According to GGA-PBE, Co1 Pt1 Ru1 Si6 [P3m1, trigonal] (shear strain of +2.25% between the [1-100] and [0001] directions) has a near-Fermi-level density of states (DOS, window half-width ≈ 0.2 eV) of 0.382 states/eV per atom.